formula; symmetry; theory; result; experiment
WC-type CTa; -; r2SCAN; "density 13.86 g/cc; energy above the lowest-energy combination of other phases 428 meV atom⁻¹; cohesive energy (E_coh) 8.05 eV per atom; density of states at the Fermi energy 0.38 per eV per atom"; "CTa (NaCl type, Fm-3m): cohesive energy = 8.49 eV per atom; CTa (face-centred cubic, Fm-3m): density = 14.4 g/cm³ (theoretical density)"
rhombohedral Se2SrTl2; R-3m; r2SCAN+rVV10; "density 6.93 g/cc; energy above the lowest-energy combination of other phases 9 meV atom⁻¹; cohesive energy (E_coh) 3.61 eV per atom"; -
orthorhombic LiNaS2Zn; Amm2; r2SCAN; "density 2.76 g/cc; cohesive energy (E_coh) 3.23 eV per atom"; LiNaS2Zn (P-3m1): density = 2.885 g/cm³ (calculated from X-ray cell)
Ba3Ag2; P-6m2; r2SCAN; "density 4.33 g/cc; cohesive energy (E_coh) 2.55 eV per atom"; -